[HSEsol] Nb-Mo compound Nb4Mo, thin (110)-oriented layer, t_film ≈ 10 Å, surface ∥ parent {310}_cubic, outermost Nb → W: theoretical VBM–CBM gap = 0.00 eV
[HSE06+D3(BJ)] RhSb3Se4S4 in C2/m: theoretical VBM–CBM gap = 0.00 eV
[DFT-r2SCAN] Nb2WS5Se in Cm, #8, ultrathin sheet, N = 2 layers: theoretical VBM–CBM gap = 0.00 eV
[HSEsol] Mg-Ni-Cu compound MgNi2Cu3 in R-3m, #166, (0001)-oriented surface, film thickness 18.8 Å: theoretical VBM–CBM gap = 0.00 eV